Calculated properties

## CaPdRuGe2 [I-4m2, #119], point defect Ge(i)^×, 25 atoms per supercell, pure elements as reference
SOGGA results
remark: doubtful: it includes the strain energy of another functional's geometry
defect formation energy: 2.85 eV

## Zr2InSn [P4/mmm, #123], point defect Sn(In)^×, 32 atoms per supercell, pure elements as reference
MS-B86bl results
remark: doubtful: it includes the strain energy of another functional's geometry
defect formation energy: -0.14 eV

## WMo3S6Te2 [Pm, #6], point defect V(Mo)^× (site 3 of 3), 24 atoms per supercell, pure elements as reference
r2SCAN+rVV10 results
defect formation energy: 5.28 eV

## HfTi4Te10 [P-3m1], neutral Ti-on-Te antisite (site 4 of 5), 45-atom cell, from the pure elements
HSE06+D3(BJ) results
remark: doubtful: it includes the strain energy of another functional's geometry
defect formation energy: 4.32 eV

## Bi2Sb4SeTe8 [P3m1], neutral Sb-on-Te antisite (site 3 of 8), 45-atom cell, from the pure elements
PET-OMAD-S (machine-learned potential) results
remark: doubtful: it includes the strain energy of another functional's geometry
defect formation energy: 0.84 eV

## Hf2CoCu3Al2 [P3m1, #156], point defect Al(Cu)^× (next to 3 Al, 1 Co, 3 Cu and 4 Hf), 32 atoms per supercell, pure elements as reference
r²SCAN results
defect formation energy: -0.10 eV

## MgSc4In3 [Pmma, #51], point defect V(In)^× (site 3 of 3), 32 atoms per supercell, pure elements as reference
r²SCAN results
defect formation energy: 2.19 eV

## InGa3Sb4 [R3m, #160], point defect V(Sb)^× (site 5 of 8), 48 atoms per supercell, pure elements as reference
SevenNet-0 (machine-learned potential) results
defect formation energy: 1.22 eV